DFT-HSE06 gives a slab cut parallel to the (11-20) plane of AgCu2 (~8 Å thick ({211} of the parent cubic lattice), outermost Ag replaced by Rh) (remark: doubtful) a density of states N(E) averaged over approximately EF ± 0.2 eV of 0.274 states/eV per atom.

DFT-r2SCAN gives CeRuSn (001) in C2/m, no. 12 (film 19.2 angstroms in thickness) (remark: doubtful: the average over energy may be far from the value at the Fermi level itself, and can even change the other way) a density of states N(E) averaged over approximately EF ± 0.2 eV of 0.868 states/eV per atom.

WC predicts that LaRhGeO in P4/nmm, no. 129 has a density of states N(E) averaged over approximately EF ± 0.2 eV of 0.279 states/eV per atom.

DFT-r2SCAN gives CoCu6Al (11-20) in R-3m, no. 166 (film 10.1 angstroms in thickness) a density of states N(E) averaged over approximately EF ± 0.2 eV of 0.379 states/eV per atom and a maximum site-projected spin moment of 1.926 μ_B.

HSEsol gives the (10-10) surface of Nb2Co3Al in P63/mmc (4.2 Å film) a density of states N(E) averaged over approximately EF ± 0.2 eV of 0.521 states/eV per atom.

DFT-HSE06 gives a slab cut parallel to the (001) plane of NiAu (~14 Å thick) a density of states N(E) averaged over approximately EF ± 0.2 eV of 0.225 states/eV per atom, a spin polarization near the Fermi level of -4.15 % and a maximum site-projected spin moment of 0.860 μ_B.

DFT-PBEsol predicts that the (001) surface of Au3Ag7 in C2/m (14.3 Å film) (remark: doubtful) has a density of states N(E) averaged over approximately EF ± 0.2 eV of 0.317 states/eV per atom.

DFT-PBEsol predicts that La3ZnIn2 (110) in P4/mmm, no. 123 (film 8.0 angstroms in thickness) has a density of states N(E) averaged over approximately EF ± 0.2 eV of 1.290 states/eV per atom.

HSEsol gives CoNi5 (100) in Cmmm, no. 65 (film 10.4 angstroms in thickness) (remark: doubtful: the run may have ended in a false, metastable or unconverged electronic or spin state) a density of states N(E) averaged over approximately EF ± 0.2 eV of 0.252 states/eV per atom, a spin polarization near the Fermi level of 13.70 % and a maximum site-projected spin moment of 2.321 μ_B.

WC predicts that a slab cut parallel to the (100) plane of CaScSe2 (~8 Å thick ({110} of the parent cubic lattice), outermost Ca replaced by Ba) has a density of states N(E) averaged over approximately EF ± 0.2 eV of 0.464 states/eV per atom.

DFT-PBEsol predicts that a slab cut parallel to the (100) plane of SmCoGe (~11 Å thick) has a density of states N(E) averaged over approximately EF ± 0.2 eV of 3.470 states/eV per atom, a spin polarization near the Fermi level of 86.16 % and a maximum site-projected spin moment of 5.586 μ_B.

optPBE-vdW gives In2GeSTe2 in P3m1 a density of states N(E) averaged over approximately EF ± 0.2 eV of 0.438 states/eV per atom.

DFT-PBEsol gives LaPtAlSi2 in I4mm, no. 107 a density of states N(E) averaged over approximately EF ± 0.2 eV of 0.363 states/eV per atom, a G_Hill of 55.22 GPa, an isotropic Young's modulus in the Voigt–Reuss–Hill (VRH) scheme of 143.2 GPa, a C11 of 180.7 GPa, a C12 of 72.40 GPa and a C13 of 88.11 GPa.

HISS gives a sheet of Hf3Te2 in I4/mmm (1 layer) a density of states N(E) averaged over approximately EF ± 0.2 eV of 0.272 states/eV per atom.

DFT-PBEsol predicts that a (110) film of Ir4Co5 (about 11 Å thick ({100} on the underlying cubic axes), with Rh for the outermost Co) has a density of states N(E) averaged over approximately EF ± 0.2 eV of 1.349 states/eV per atom, a spin polarization near the Fermi level of -7.12 % and a maximum site-projected spin moment of 1.306 μ_B.

r2SCAN+SOC predicts that PtNb2S4Se2 in C2/m has a density of states N(E) averaged over approximately EF ± 0.2 eV of 0.171 states/eV per atom.

vdW-DF2 predicts that In2GaAs2Sb (10-10) in P-3m1, no. 164 (film 3.4 angstroms in thickness) has a density of states N(E) averaged over approximately EF ± 0.2 eV of 0.760 states/eV per atom.

DFT-HSE06 gives the (100) surface of HfTi2Al2 in P4/mbm (14.7 Å film) a density of states N(E) averaged over approximately EF ± 0.2 eV of 0.671 states/eV per atom.

DFT-HSE06 gives the (11-20) surface of Sr2Ca4La in P3m1 (7.8 Å film) a density of states N(E) averaged over approximately EF ± 0.2 eV of 1.106 states/eV per atom.

DFT-r2SCAN gives Nb2W8Mo (100) in C2/m, no. 12 (film 15.6 angstroms in thickness) a density of states N(E) averaged over approximately EF ± 0.2 eV of 0.584 states/eV per atom.

r2SCAN+rVV10 predicts that Y5Ag (110) in P4/mmm, no. 123 (film 10.0 angstroms in thickness) has a density of states N(E) averaged over approximately EF ± 0.2 eV of 1.718 states/eV per atom.

rev-vdW-DF2 gives Hf2PdCu in P4/mmm, no. 123 a density of states N(E) averaged over approximately EF ± 0.2 eV of 0.907 states/eV per atom and a ⟨vF⟩ of 3.319 10⁵ m/s.

r2SCAN+rVV10 predicts that MgHf2S4 (001) in C2/m, no. 12 (film 11.0 angstroms in thickness) (remark: doubtful) has a density of states N(E) averaged over approximately EF ± 0.2 eV of 0.409 states/eV per atom.

DFT-r2SCAN gives the (101) surface of V8Sn in I4/mmm (11.5 Å film) a density of states N(E) averaged over approximately EF ± 0.2 eV of 1.044 states/eV per atom.